Computed values

We ran HSE06@PBE on a (100) slab of orthorhombic ordered Hf₀.₅Zr₀.₅O₂ (space group #59) (t_film = 3.6 Å) and found that its calculated lowest direct band-gap energy E_dir is 5.591 eV.